Calculated properties

Within DFT-r2SCAN, the (100) face of orthorhombic Ta2Ti2Zn [Fmmm, #69] (film thickness 6.9 Å) is found to have a surface energy of 2.21 J/m2.